First-principles data

- CoNi3Be4 (space group Im-3m), (310) surface, no spin: r²SCAN surface energy per unit area 3.09 J/m²
- cobalt palladium oxide (Co<sub>3</sub>Pd<sub>2</sub>O<sub>9</sub>) (space group No. 2): r²SCAN formation energy per atom -0.87 eV per atom
- GdNbO4 (space group C2/c): r²SCAN formation energy per atom -3.41 eV per atom
- thorium ruthenium phosphide (ThRu<sub>2</sub>P<sub>2</sub>) (space group No. 62), temperature: 300: r²SCAN κ<sub>L</sub>,c(300 K) from DFT (r2SCAN) + phonon BTE 7.29 W/mK
- Sc<sub>2</sub>LaBaTlSe<sub>2</sub>S<sub>4</sub>(1-10) surface (space group No. 2): r²SCAN surface energy per unit area 0.45 J/m²
- Fe<sub>2</sub>Pd intermetallic (space group No. 139): r²SCAN net magnetic moment μ 2.13 μB/atom
- ScAlO3 (space group P63cm): r²SCAN formation energy per atom -3.57 eV per atom
- ordered In<sub>0.125</sub>Al<sub>0.875</sub>N (space group No. 8): HSE high-frequency dielectric constant ε<sub>∞</sub> 4.38, lowest zone-centre optical mode frequency 148 cm-1, ω<sub>max</sub>(Γ) with LO–TO splitting 891 cm-1
- calcium iron fluoride (CaFeF<sub>5</sub>) (space group No. 14): r2SCAN+U Λ<sub>50</sub> (r2SCAN+U phonon BTE, 300 K) 6.7 nm, four-phonon contribution to the total scattering rate of heat-carrying phonons at 300 K (BTE, r2SCAN+U) 26.0 %
- HfO<sub>2</sub> (hafnium oxide) (space group No. 62), gap: HSE06, wavelength: 589, thickness: 500: r²SCAN calculated Kane energy E<sub>P</sub> of the lowest direct interband transition 0.00 eV
- Mg4O (space group R-3m), (0001) surface: r²SCAN surface energy per unit area 0.67 J/m²
- WMg<sub>3</sub>ON<sub>3</sub> (space group No. 221): r²SCAN modulus of rigidity (G) 186 GPa, Young's modulus E 444 GPa